Simulation summary

Task: estimate the r2SCAN shifted to the HSE06 gap result for monoclinic IrCa₂K₂O₆ [C2/m].
Answer: calculated optical absorption onset relative to Eg 0.03 eV, E_onset (direct absorption, α = 10/μm) 2.54 eV, absorption coefficient at 589 nm from direct transitions 0.00 per μm and limiting efficiency of a 0.5-micrometre-thick solar cell based on the direct absorption spectrum 9.5 %